Computed values

non-crystalline In–Ga–Zn oxide with [In]:[Ga]:[Zn] = 1:1:4, O atom (bonded to 2 In and 1 Ga; 3.39 Å from the defect) at interstitial H (charge +1; as a hydroxyl; nearest metals Zn at 2.3 Å, Ga at 2.6 Å, Ga at 2.7 Å, In at 2.9 Å and Zn at 2.9 Å) by r²SCAN (remark: such values missed their lab check; a learned potential made the glass) => ¹⁷O NMR quadrupolar coupling parameter C_Q 4.26 MHz, EFG tensor asymmetry 0.57
a-Ga-Zn-O (cation ratio Ga:Zn = 5:1), O atom (bonded to 2 Ga and 1 Zn at 1.84 to 2.02 Å), defect-free quenched configuration #8 by LAK on r²SCAN geometries (remark: such values missed their lab check; a learned potential made the glass) => ¹⁷O NMR quadrupolar coupling parameter C_Q 4.61 MHz
a-In-Ga-O (cation ratio In:Ga = 2:1), O atom (bonded to 2 In and 2 Ga; 3.00 Å from the defect) at an O vacancy holding one H (charge -1; as H on metal; the missing O was bonded to 2 In and 1 Ga; nearest metals Ga at 1.9 Å, In at 2.1 Å, In at 2.3 Å, In at 3.2 Å and Ga at 3.3 Å) by LAK on r²SCAN geometries (remark: such values missed their lab check; a learned potential made the glass; metals trap two of the electrons, and in HSE06 such forms are almost never as stable as charge +1; the sign means little, as η is near 1) => ¹⁷O NMR quadrupolar coupling parameter C_Q -4.36 MHz
a-Ga-Zn-O (cation ratio Ga:Zn = 1:2), O atom (bonded to 1 Ga and 3 Zn; 3.76 Å from the defect) at an O vacancy holding one H (charge -1; as H on metal; the missing O was bonded to 1 Ga and 2 Zn; nearest metals Zn at 1.3 Å, Zn at 2.0 Å, Ga at 2.7 Å, Ga at 3.2 Å and Ga at 3.4 Å) by LAK on r²SCAN geometries (remark: such values missed their lab check; a learned potential made the glass; metals trap two of the electrons, and in HSE06 such forms are almost never as stable as charge +1) => ¹⁷O NMR quadrupolar coupling parameter C_Q -2.42 MHz
amorphous In-Ga-Zn oxide (In:Ga:Zn = 1:2:1), O atom (bonded to 3 Ga at 1.83 to 1.99 Å), defect-free, quenched sample 6 by r²SCAN with semicore states (remark: such values missed their lab check; a learned potential made the glass) => ¹⁷O NMR quadrupolar coupling parameter C_Q 5.74 MHz
non-crystalline In–Ga–Zn oxide with [In]:[Ga]:[Zn] = 2:1:3, O atom (bonded to 3 In and 1 Zn; 3.59 Å from the defect) at interstitial H (charge -1; as a hydroxyl; nearest metals Zn at 2.5 Å, In at 2.7 Å, Zn at 2.7 Å, Zn at 2.8 Å and In at 3.1 Å) by HSE06 on r²SCAN geometries (remark: such values missed their lab check; a learned potential made the glass; metals trap two of the electrons, and in HSE06 such forms are almost never as stable as charge +1; includes a lasting rearrangement of the glass) => ¹⁷O NMR quadrupolar coupling parameter C_Q 2.41 MHz
non-crystalline In–Ga–Zn oxide with [In]:[Ga]:[Zn] = 2:3:1, O atom (bonded to 2 In and 1 Ga at 1.79 to 2.19 Å), defect-free quenched configuration #7 by LAK on r²SCAN geometries (remark: such values missed their lab check; a learned potential made the glass) => ¹⁷O NMR quadrupolar coupling parameter C_Q 5.79 MHz
amorphous Ga-Zn oxide (Ga:Zn = 1:5), O atom (bonded to 3 Ga at 1.87 to 1.93 Å), defect-free, quenched sample 7 by LAK on r²SCAN geometries (remark: such values missed their lab check; a learned potential made the glass) => ¹⁷O NMR quadrupolar coupling parameter C_Q 4.41 MHz
amorphous In-Ga-Zn oxide (In:Ga:Zn = 3:2:1), O atom (bonded to 1 Ga and 2 Zn at 1.82 to 2.10 Å), defect-free, quenched sample 3 by LAK on r²SCAN geometries (remark: such values missed their lab check; a learned potential made the glass) => ¹⁷O NMR quadrupolar coupling parameter C_Q 4.15 MHz
Ga2O3 in the amorphous state, O atom (bonded to 3 Ga; 3.20 Å from the defect) at an O vacancy holding two H (charge +2; as one H on metal and a hydroxyl; the missing O was bonded to 3 Ga; nearest metals Ga at 1.8 Å, Ga at 1.8 Å, Ga at 2.3 Å, Ga at 2.9 Å and Ga at 3.3 Å) by HSE06 on r²SCAN geometries (remark: such values missed their lab check; a learned potential made the glass) => ¹⁷O NMR quadrupolar coupling parameter C_Q 4.53 MHz
non-crystalline In–Ga–Zn oxide with [In]:[Ga]:[Zn] = 10:1:1, O atom (neighbours Ga at 1.88 Å (which has 5 O), Zn at 1.93 Å (4 O), In at 2.13 Å (5 O); 1.88 Å from the defect) at an O vacancy (charge +2; the missing O was bonded to 2 In and 1 Zn; nearest metals Zn at 2.2 Å, In at 2.3 Å, In at 2.9 Å, Ga at 3.0 Å and In at 3.6 Å) by HSE06 on r²SCAN geometries (remark: such values missed their lab check; a learned potential made the glass) => ¹⁷O NMR quadrupolar coupling parameter C_Q 3.97 MHz, EFG tensor asymmetry 0.44
non-crystalline In–Ga–Zn oxide with [In]:[Ga]:[Zn] = 1:4:1, O atom (bonded to 3 Ga; 3.02 Å from the defect) at an O vacancy holding one H (charge -1; as H on metal; the missing O was bonded to 3 Ga; nearest metals Ga at 1.7 Å, Ga at 1.7 Å, Ga at 1.7 Å, Ga at 3.5 Å and Ga at 3.7 Å) by LAK on r²SCAN geometries (remark: such values missed their lab check; a learned potential made the glass; metals trap two of the electrons, and in HSE06 such forms are almost never as stable as charge +1) => ¹⁷O NMR quadrupolar coupling parameter C_Q 4.01 MHz
a-In-Zn-O (cation ratio In:Zn = 1:2), O atom (bonded to 2 In and 2 Zn at 2.03 to 2.26 Å), defect-free quenched configuration #3 by r²SCAN with semicore states (remark: such values missed their lab check; a learned potential made the glass; the sign means little, as η is near 1) => ¹⁷O NMR quadrupolar coupling parameter C_Q -1.91 MHz
a-In-Zn-O (cation ratio In:Zn = 1:1), O atom (of a hydroxyl; neighbours In at 2.19 Å (which has 6 O), In at 2.22 Å (6 O); H at 0.974 Å; 0.97 Å from the defect) at interstitial H (charge -1; as a hydroxyl; nearest metals Zn at 2.6 Å, Zn at 2.6 Å, In at 2.7 Å, In at 2.7 Å and Zn at 3.0 Å) by HSE06 on r²SCAN geometries (remark: such values missed their lab check; a learned potential made the glass; it may ionize in a larger cell; metals trap two of the electrons, and in HSE06 such forms are almost never as stable as charge +1; includes a lasting rearrangement of the glass) => ¹⁷O NMR quadrupolar coupling parameter C_Q 7.00 MHz, EFG tensor asymmetry 0.60
a-In-Ga-O (cation ratio In:Ga = 1:2), O atom (bonded to 3 Ga; 3.18 Å from the defect) at an O vacancy with one H 2.7 Å away (charge -1; as H on metal; the missing O was bonded to 1 In and 2 Ga; the metals nearest to the vacant site are Ga at 0.8 Å, In at 2.3 Å, Ga at 2.8 Å, Ga at 3.2 Å and Ga at 3.5 Å) by HSE06 on r²SCAN geometries (remark: such values missed their lab check; a learned potential made the glass; metals trap two of the electrons, and in HSE06 such forms are almost never as stable as charge +1) => ¹⁷O NMR quadrupolar coupling parameter C_Q 5.78 MHz
a-In-Zn-O (cation ratio In:Zn = 5:1), O atom (bonded to 3 In; 3.65 Å from the defect) at an O vacancy holding one H (charge -1; as H on metal; the missing O was bonded to 3 In; nearest metals In at 1.7 Å, In at 2.0 Å, In at 2.3 Å, In at 2.9 Å and Zn at 3.4 Å) by LAK on r²SCAN geometries (remark: such values missed their lab check; a learned potential made the glass; the structure isn't a minimum in HSE06; it may ionize in a larger cell; metals trap two of the electrons, and in HSE06 such forms are almost never as stable as charge +1) => ¹⁷O NMR quadrupolar coupling parameter C_Q 3.30 MHz
non-crystalline In–Ga–Zn oxide with [In]:[Ga]:[Zn] = 5:1:3, O atom (bonded to 3 In and 1 Zn; to 3 In without the defect; 3.63 Å from the defect) at an O vacancy with one H 3.7 Å away (charge +1; as H on metal; the missing O was bonded to 3 In and 1 Zn; the metals nearest to the vacant site are Zn at 1.6 Å, In at 2.1 Å, In at 2.6 Å, Zn at 3.0 Å and In at 3.0 Å) by r²SCAN (remark: such values missed their lab check; a learned potential made the glass) => ¹⁷O NMR quadrupolar coupling parameter C_Q 3.39 MHz, EFG tensor asymmetry 0.69
amorphous In2O3, O atom (neighbours In at 2.10 Å (which has 5 O), In at 2.18 Å (5 O), In at 2.19 Å (3 O), In at 2.29 Å (5 O); 2.51 Å from the defect) at an O vacancy holding two H (charge 0; as two H on metals; the missing O was bonded to 4 In; nearest metals In at 2.1 Å, In at 2.2 Å, In at 2.4 Å, In at 2.9 Å and In at 3.9 Å) by HSE06 on r²SCAN geometries (remark: such values missed their lab check; a learned potential made the glass) => ¹⁷O NMR quadrupolar coupling parameter C_Q 1.71 MHz, EFG tensor asymmetry 0.61
non-crystalline In–Ga–Zn oxide with [In]:[Ga]:[Zn] = 3:1:2, O atom (bonded to 1 Ga and 3 Zn; 3.26 Å from the defect) at interstitial H (charge -1; as a hydroxyl; nearest metals Ga at 2.6 Å, In at 2.7 Å, In at 2.7 Å, Zn at 2.8 Å and Zn at 2.8 Å) by r²SCAN (remark: such values missed their lab check; a learned potential made the glass; metals trap two of the electrons, and in HSE06 such forms are almost never as stable as charge +1; includes a lasting rearrangement of the glass) => ¹⁷O NMR quadrupolar coupling parameter C_Q -3.33 MHz, EFG tensor asymmetry 0.64
a-Ga-Zn-O (cation ratio Ga:Zn = 1:1), O atom (bonded to 1 Ga and 2 Zn; 2.97 Å from the defect) at interstitial H (charge +1; as a hydroxyl; nearest metals Ga at 2.4 Å, Ga at 2.4 Å, Zn at 2.5 Å, Zn at 2.6 Å and Zn at 2.9 Å) by r²SCAN (remark: such values missed their lab check; a learned potential made the glass) => ¹⁷O NMR quadrupolar coupling parameter C_Q 3.27 MHz, EFG tensor asymmetry 0.62
a-In-Ga-O (cation ratio In:Ga = 1:5), O atom (bonded to 1 In and 2 Ga; 1.87 Å from the defect) at interstitial H (charge -1; as a hydroxyl; nearest metals Ga at 2.3 Å, Ga at 2.6 Å, In at 2.7 Å, Ga at 2.8 Å and Ga at 3.1 Å) by HSE06 on r²SCAN geometries (remark: such values missed their lab check; a learned potential made the glass; metals trap two of the electrons, and in HSE06 such forms are almost never as stable as charge +1) => ¹⁷O NMR quadrupolar coupling parameter C_Q 3.80 MHz
non-crystalline In–Ga–Zn oxide with [In]:[Ga]:[Zn] = 2:1:2, O atom (bonded to 2 In, 1 Ga and 1 Zn; 2.82 Å from the defect) at an O vacancy (charge +2; the missing O was bonded to 2 In, 1 Ga and 1 Zn; nearest metals Ga at 1.6 Å, Zn at 2.1 Å, In at 2.6 Å, In at 2.8 Å and Zn at 3.4 Å) by LAK on r²SCAN geometries (remark: such values missed their lab check; a learned potential made the glass) => ¹⁷O NMR quadrupolar coupling parameter C_Q -2.53 MHz
non-crystalline In–Ga–Zn oxide with [In]:[Ga]:[Zn] = 2:1:1, O atom (bonded to 2 In, 1 Ga and 1 Zn; 2.38 Å from the defect) at an O vacancy holding one H (charge -1; as H on metal; the missing O was bonded to 1 In, 2 Ga and 1 Zn; nearest metals Ga at 1.6 Å, Ga at 1.6 Å, Zn at 2.1 Å, In at 2.1 Å and In at 3.7 Å) by r²SCAN (remark: such values missed their lab check; a learned potential made the glass; it may ionize in a larger cell; metals trap two of the electrons, and in HSE06 such forms are almost never as stable as charge +1) => ¹⁷O NMR quadrupolar coupling parameter C_Q -1.26 MHz, EFG tensor asymmetry 0.43
a-Ga-Zn-O (cation ratio Ga:Zn = 2:1), O atom (bonded to 2 Ga and 1 Zn; 2.75 Å from the defect) at an O vacancy holding two H (charge 0; as two H on metals; the missing O was bonded to 2 Ga and 1 Zn; nearest metals Ga at 1.7 Å, Ga at 1.9 Å, Zn at 2.0 Å, Zn at 3.0 Å and Ga at 3.1 Å) by HSE06 on r²SCAN geometries (remark: such values missed their lab check; a learned potential made the glass) => ¹⁷O NMR quadrupolar coupling parameter C_Q 5.44 MHz
a-In-Ga-O (cation ratio In:Ga = 3:1), O atom (bonded to 2 In and 1 Ga at 1.82 to 2.13 Å), defect-free quenched configuration #8 by r²SCAN with semicore states (remark: such values missed their lab check; a learned potential made the glass) => ¹⁷O NMR quadrupolar coupling parameter C_Q 5.56 MHz
amorphous InGaZnO4 of low density (5.53 g/cm³), O atom (bonded to 1 In, 1 Ga and 1 Zn; 3.35 Å from the defect) at an O vacancy (charge +2; the missing O was bonded to 1 In, 1 Ga and 2 Zn; nearest metals Zn at 1.5 Å, Ga at 2.3 Å, In at 2.4 Å, Ga at 3.2 Å and Zn at 3.3 Å) by LAK on r²SCAN geometries (remark: such values missed their lab check; a learned potential made the glass) => ¹⁷O NMR quadrupolar coupling parameter C_Q 3.93 MHz
non-crystalline In–Ga–Zn oxide with [In]:[Ga]:[Zn] = 4:1:1, O atom (bonded to 1 In and 3 Zn; 2.69 Å from the defect) at an O vacancy (charge +2; the missing O was bonded to 3 In and 2 Zn; nearest metals In at 2.3 Å, Zn at 2.5 Å, In at 2.5 Å, Zn at 2.5 Å and In at 2.6 Å) by r²SCAN (remark: such values missed their lab check; a learned potential made the glass; includes a lasting rearrangement of the glass) => ¹⁷O NMR quadrupolar coupling parameter C_Q 2.87 MHz, EFG tensor asymmetry 0.21
amorphous In-Ga-Zn oxide (In:Ga:Zn = 1:3:2), O atom (bonded to 2 In, 1 Ga and 1 Zn; 2.84 Å from the defect) at interstitial H (charge -1; as a hydroxyl; nearest metals Zn at 2.3 Å, Zn at 2.4 Å, Ga at 2.6 Å, In at 2.6 Å and In at 3.0 Å) by HSE06 on r²SCAN geometries (remark: such values missed their lab check; a learned potential made the glass; metals trap two of the electrons, and in HSE06 such forms are almost never as stable as charge +1) => ¹⁷O NMR quadrupolar coupling parameter C_Q 3.06 MHz
amorphous In-Zn oxide (In:Zn = 2:1), O atom (bonded to 2 In and 1 Zn at 2.06 to 2.11 Å), defect-free, quenched sample 7 by LAK on r²SCAN geometries (remark: such values missed their lab check; a learned potential made the glass) => ¹⁷O NMR quadrupolar coupling parameter C_Q -1.61 MHz
non-crystalline In–Ga–Zn oxide with [In]:[Ga]:[Zn] = 5:1:6, O atom (bonded to 1 In and 2 Zn at 1.92 to 2.11 Å), defect-free quenched configuration #6 by r²SCAN with semicore states (remark: such values missed their lab check; a learned potential made the glass) => ¹⁷O NMR quadrupolar coupling parameter C_Q 4.40 MHz